[r2SCAN] L21 Co2NbAl: energy of antiparallel relative to parallel spins with identical cell and atomic positions = 127.2 meV per magnetic atom, shift in FM stabilisation energy relative to antiparallel order for each 1% of volume expansion = -3.13 meV per magnetic atom, local moment size ratio mFM/m_AFM = 0.92, relative volume excess of the ferromagnetic state over the antiparallel spin state = -0.96 %
[r2SCAN] FeCo4Ni4 [No. 139]: energy of antiparallel relative to parallel spins with identical cell and atomic positions = 139.3 meV per magnetic atom, shift in FM stabilisation energy relative to antiparallel order for each 1% of volume expansion = -0.69 meV per magnetic atom, local moment size ratio mFM/m_AFM = 1.20, relative volume excess of the ferromagnetic state over the antiparallel spin state = -0.48 %